{"formula": "wurtzite GaN", "sg": "P6_3mc", "case": "Ge replacing Ga neighboring the H interstitial, in its lowest form at each charge", "xc": "hybrid DFT (HSE06)", "remark": "the pair may not be bound; not checked against measurements", "change in charged-state formation energy at EF = VBM, q = +2, hydrostatic ΔV/V = -1.5% [meV]": 125, "change in charged-state formation energy at EF = VBM, q = +2, hydrostatic ΔV/V = +1.5% [meV]": -122, "formation enthalpy change of the defect in charge state +2 with -2% equibiaxial strain in the (001) plane, Fermi energy at the valence-band edge [meV]": 320, "formation enthalpy change of the defect in charge state +2 with +2% equibiaxial strain in the (001) plane, Fermi energy at the valence-band edge [meV]": -19, "formation energy at -1% strain under [100] uniaxial stress relative to the unstrained crystal, charge state +2, energetically most favourable orientation, Fermi level at the valence band maximum [meV]": 126, "formation energy at +1% strain under [100] uniaxial stress relative to the unstrained crystal, charge state +2, energetically most favourable orientation, Fermi level at the valence band maximum [meV]": 20}
{"formula": "wurtzite AlN", "case": "B replacing Al neighboring the N vacancy, in its lowest form at each charge", "xc": "hybrid DFT (HSE06)", "remark": "not checked against measurements", "change in charged-state formation energy at EF = VBM, q = +1, hydrostatic ΔV/V = -1.5% [meV]": -175, "change in charged-state formation energy at EF = VBM, q = +1, hydrostatic ΔV/V = +1.5% [meV]": 161, "formation enthalpy change of the defect in charge state +1 with -2% equibiaxial strain in the (001) plane, Fermi energy at the valence-band edge [meV]": -460, "formation enthalpy change of the defect in charge state +1 with +2% equibiaxial strain in the (001) plane, Fermi energy at the valence-band edge [meV]": 370, "formation energy at -1% strain under [100] uniaxial stress relative to the unstrained crystal, charge state +1, energetically most favourable orientation, Fermi level at the valence band maximum [meV]": -163, "formation energy at +1% strain under [100] uniaxial stress relative to the unstrained crystal, charge state +1, energetically most favourable orientation, Fermi level at the valence band maximum [meV]": 32}
{"formula": "monoclinic HfO2", "case": "Hf self-interstitial, in its lowest form at each charge", "xc": "hybrid DFT (HSE06)", "remark": "not checked against measurements", "change in charged-state formation energy at EF = VBM, q = +2, hydrostatic ΔV/V = -1.5% [meV]": 287, "change in charged-state formation energy at EF = VBM, q = +2, hydrostatic ΔV/V = +1.5% [meV]": -320, "formation enthalpy change of the defect in charge state +2 with -2% equibiaxial strain in the (001) plane, Fermi energy at the valence-band edge [meV]": 258, "change in defect formation energy at -1% strain under uniaxial stress along [100], charge state +2, Fermi level at the VBM [meV]": 6, "change in defect formation energy at +1% strain under uniaxial stress along [100], charge state +2, Fermi level at the VBM [meV]": -19}
{"formula": "4H-SiC", "sg": "P6_3mc", "case": "O replacing C, in its lowest form at each charge", "xc": "hybrid DFT (HSE06)", "remark": "not checked against measurements", "change in charged-state formation energy at EF = VBM, q = +2, hydrostatic ΔV/V = -1.5% [meV]": -33, "change in charged-state formation energy at EF = VBM, q = +2, hydrostatic ΔV/V = +1.5% [meV]": 31, "formation enthalpy change of the defect in charge state +2 with -2% equibiaxial strain in the (001) plane, Fermi energy at the valence-band edge [meV]": 72, "formation enthalpy change of the defect in charge state +2 with +2% equibiaxial strain in the (001) plane, Fermi energy at the valence-band edge [meV]": 212, "formation energy at -1% strain under [100] uniaxial stress relative to the unstrained crystal, charge state +2, energetically most favourable orientation, Fermi level at the valence band maximum [meV]": 120, "formation energy at +1% strain under [100] uniaxial stress relative to the unstrained crystal, charge state +2, energetically most favourable orientation, Fermi level at the valence band maximum [meV]": 80}
{"formula": "monoclinic ZrO2", "sg": "P21/c", "case": "Rh on Zr's site, in its lowest form at each charge", "xc": "hybrid DFT (HSE06)", "remark": "the supercell may bias an open shell's anisotropy; not checked against measurements", "change in defect formation energy at -1.5% volumetric strain under hydrostatic deformation, charge state 0 [meV]": -36, "change in defect formation energy at +1.5% volumetric strain under hydrostatic deformation, charge state 0 [meV]": 47, "formation enthalpy change of the defect in charge state 0 with -2% equibiaxial strain in the (001) plane [meV]": -288, "formation enthalpy change of the defect in charge state 0 with +2% equibiaxial strain in the (001) plane [meV]": 207, "formation energy change ΔE_form of the defect in charge state 0 (uniaxial stress ∥ [100], -1% strain) [meV]": -8, "formation energy change ΔE_form of the defect in charge state 0 (uniaxial stress ∥ [100], +1% strain) [meV]": 12}
{"formula": "diamond cubic Si", "case": "Zn on a lattice site neighboring the O interstitial, in its lowest form at each charge", "xc": "hybrid DFT (HSE06)", "remark": "a charge isn't stable at this strain", "change in charged-state formation energy at EF = VBM, q = -1, hydrostatic ΔV/V = -1.5% [meV]": 123, "E_f(ε) − E_f(0) for charge state q = -1 with EF at the VBM, biaxial strain ε = -2% in the (001) plane, most favorable orientation [meV]": -16, "formation energy at -1% strain under [110] uniaxial stress relative to the unstrained crystal, charge state -1, energetically most favourable orientation, Fermi level at the valence band maximum [meV]": -77}
{"formula": "anatase TiO2", "sg": "I41/amd", "case": "N on O's site, in its lowest form at each charge", "xc": "hybrid DFT (HSE06)", "remark": "not checked against measurements", "change in charged-state formation energy at EF = VBM, q = -1, hydrostatic ΔV/V = -1.5% [meV]": 33, "formation enthalpy change of the defect in charge state -1 with -2% equibiaxial strain in the (001) plane, Fermi energy at the valence-band edge [meV]": 177, "formation energy at -1% strain under [100] uniaxial stress relative to the unstrained crystal, charge state -1, energetically most favourable orientation, Fermi level at the valence band maximum [meV]": 17}
{"formula": "cubic diamond (C)", "case": "B on a lattice site neighboring Mg on a lattice site, in its lowest form at each charge", "xc": "hybrid DFT (HSE06)", "change in charged-state formation energy at EF = VBM, q = +1, hydrostatic ΔV/V = -1.5% [meV]": 468, "change in charged-state formation energy at EF = VBM, q = +1, hydrostatic ΔV/V = +1.5% [meV]": -463, "E_f(ε) − E_f(0) for charge state q = +1 with EF at the VBM, biaxial strain ε = -2% in the (001) plane, most favorable orientation [meV]": 1185, "E_f(ε) − E_f(0) for charge state q = +1 with EF at the VBM, biaxial strain ε = +2% in the (001) plane, most favorable orientation [meV]": -885, "formation energy at -1% strain under [110] uniaxial stress relative to the unstrained crystal, charge state +1, energetically most favourable orientation, Fermi level at the valence band maximum [meV]": 314, "formation energy at +1% strain under [110] uniaxial stress relative to the unstrained crystal, charge state +1, energetically most favourable orientation, Fermi level at the valence band maximum [meV]": -218}
{"formula": "sapphire (Al2O3)", "case": "F replacing O neighboring the H interstitial, in its lowest form at each charge", "xc": "hybrid DFT (HSE06)", "remark": "not checked against measurements", "change in defect formation energy at -1.5% volumetric strain under hydrostatic deformation, charge state 0 [meV]": 131, "change in defect formation energy at +1.5% volumetric strain under hydrostatic deformation, charge state 0 [meV]": -132, "ΔE_form (-1% strain, uniaxial stress ∥ [100], q = 0, most stable orientation) [meV]": 17, "ΔE_form (+1% strain, uniaxial stress ∥ [100], q = 0, most stable orientation) [meV]": -107}